Simulation summary

Mn5Co in Pmmm, orthorhombic was studied in DFT (PBEsol), where its heat of formation equals 0.02 eV per atom. Sr2ZnO2I2 in C2/m, monoclinic was studied in DFT-LDA, where its heat of formation equals -2.44 eV per atom. Within WC, RbInP in C2/m, monoclinic is found to have a heat of formation of -0.39 eV per atom. Within DFT-LDA, IrRhNiAg in Cmm2 (remark: doubtful: it includes the strain energy of another functional's geometry) is found to have a heat of formation of 0.32 eV per atom.